We ran HSE06 on a N substitutional on C adjacent to a B substitutional on C in 3C-SiC (space group F-43m) (3C polytype, charge +1, spin 1/2, about Cs symmetry, nucleus: Si with 4 C at 1.88 to 1.90 Å, 4.76 Å from the atom with the most spin, mean of 2 alike) (remark: the isotropic part lacks core polarization) and found that its smallest-magnitude principal value of the ²⁹Si hyperfine tensor is 1.00 MHz, its middle principal silicon-29 HFC value by magnitude is 1.47 MHz and its largest-magnitude principal component of A(²⁹Si) is -7.40 MHz. We ran r2SCAN on Sb on Al's site in RhAl (space group Pm-3m) and found that its Bader charge on Sb is 0.53 e, its μ(Sb) is 0 Bohr magnetons, its relaxation volume is 9.0 Å^3, its minimum Sb-Rh distance is 2.61 angstrom and its minimum Sb-Al distance is 3.04 angstrom. When a Si dangling bond (backed by three Si, a centre of the Pb family) (charge -1; 1.2 Å into the Si from the interface; nearest its centre are Si at 0.0 Å, Si at 2.4 Å and Si at 2.4 Å) in a stack of SiO2 on (111) silicon (model 2) is calculated with PBEsol on HSE06 geometries (remark: atoms' shifts narrowly missed their lab check; one small model of the interface), the defect-induced initial-state Si 2p core-level shift for one atom 0.0 Å from the defect center is -1.05 eV, the mean defect-induced chemical shift of the silicon 2p binding energy (initial state, 3 atoms at 2.4 Å from the defect centre) is -0.49 eV, the defect-induced initial-state O 1s core-level shift for one atom 3.5 Å from the defect center is -0.36 eV, the defect-induced initial-state O 1s core-level shift for one atom 3.6 Å from the defect center is -0.36 eV, the mean defect-induced chemical shift of the silicon 2p binding energy (initial state, 2 atoms at 3.7 Å from the defect centre) is -0.38 eV and the defect-induced initial-state Si 2p core-level shift for one atom 3.8 Å from the defect center is -0.37 eV. When ordered As-for-Ge substitution (1 per 16 Ge sites) in Ge (space group Fd-3m) (electrically neutral F-43m cell of Ge15As, tensile test along [111], fully relaxed apart from the imposed strain) is calculated with PBEsol, the true axial stress σ_t under 15% tensile strain is 11.5 GPa, the true axial stress σ_t under 17.5% tensile strain is 12.0 GPa, the true axial stress σ_t under 18.6% tensile strain is 12.0 GPa, the true axial stress σ_t under 20% tensile strain is 12.0 GPa and the true axial stress σ_t under 22.5% tensile strain is 10.6 GPa. We ran r2SCAN on the (311) surface of RuAl (space group Pm-3m) (16.2 Å slab, relaxed in the 1×1 cell, cut between atomic planes 0.45 Å apart, with Ru outermost on one side and Al on the other, on the side cut with Al outermost, for the Ru atom 1.10 Å below the outermost atom) (remark: r2SCAN probably overstates the clean faces' magnetism) and found that its outward displacement from the ideal bulk position is 0.07 angstrom, its in-plane displacement from the bulk position is 0.10 angstrom, its Bader effective charge Q is -2.07 e, its minimum Ru-Al distance is 2.441 angstrom and its site-resolved magnetic moment is 0.12 Bohr magnetons. When the aqueous cleavage of the Ge-O bond of GeH(SiH3)2-OH (a cluster model of SiGe) by H2O2 (keeping its O-O bond) (3 further explicit waters, etchant at 1 mol/L, direct path with no adduct) is calculated with ωB97M-V/SMD//B3LYP-D4 (remark: this method missed its lab check), the electronic energy of the reactant complex relative to the isolated reactants is -32.1 kJ mol⁻¹, the electronic energy of the transition state relative to the separated reactants (Ge-O forms, Ge-O breaks and 4 H transfers) is 40.1 kJ/mol and the E_elec(PC) rel. to isolated reactants is -33.4 kJ mol⁻¹. We ran BEEF-vdW on rev-vdW-DF2 geometries on an ordered monolayer of the phosphonic acid C2H7O3P (R-PO(OH)2 → RPO3H* + ½ H2, R = ethyl) on bare Rh(111) surface (1-molecule cell, 4.02 molecules/nm²) (remark: this kind of calculation missed its lab check; such changes were mostly too negative) and found that its change in work function after coating (Δφ) is -1.41 eV. We ran HSE06 on r2SCAN geometries on a Ga atom (bonded to 4 O at 1.78 to 1.87 Å) in a-InGaO (In:Ga = 1:5) (quenched sample no. 3, free of defects) (remark: such values missed their lab check; a learned potential made the glass; the sign means little, as η is near 1) and found that its ⁷¹Ga quadrupole coupling constant (C_Q) is -20.1 MHz. When the gas-phase dissociative ionization e⁻ + BCl2(SMe) → BCl2 + SMe⁺ (rearranged) + 2 e⁻ is calculated with CCSD(T)//ωB97X-D3(BJ) (remark: not checked against measurements), the reaction threshold energy from thermochemistry at 0 K is 12.31 eV. We ran DD-PBE0 on HSE06 geometries on Si on Ga's site next to a vacancy of P in zinc-blende GaP (space group F-43m) (charge -1, spin 1/2, about C1 symmetry, nucleus: P with 4 Ga at 2.35 to 2.40 Å, 2.4 Å from the atom with the most spin, mean of 2 alike) (remark: a lower, rearranged state exists; the isotropic part lacks core polarization) and found that its ³¹P Fermi contact hyperfine constant is 96.5 MHz and its dipolar ³¹P hyperfine coupling T (A∥ = A_iso + 2T) is 12.0 MHz. When cleavage through a sheet of Zr on Mo sites in the (100) plane of Mo (space group Im-3m) (2.52 Zr per nm² or 1 per 4 primitive cells of the plane, neutral cell, cut between atomic planes 1.58 Å apart, with Zr in the crystal before cleaving) is calculated with r2SCAN (remark: r2SCAN probably overstates the clean faces' magnetism), the Bader charge on Zr is 1.17 e, the minimum Zr-Mo distance is 2.777 angstrom and the dilation normal to the plane of the sheet is 0.07 angstrom. When La_Si in an amorphous HfO2/amorphous SiO2 stack between TiN(001) electrodes with 1.7 excess O per nm² (9.6 Å from the electrode's outer plane at interface 2 (with the amorphous SiO2) and 1.2 Å from the boundary between the oxides, in the amorphous SiO2, at a site bonded to 4 O, 8.6×10¹³ per cm²) is calculated with LAK (remark: one site in one model; the defect moves or rebonds away from this site; includes a wider rearrangement of the stack; a lone defect's would differ; not checked against measurements), the formation energy at the electrode's Fermi level (against double hcp La and Si) is -2.46 eV.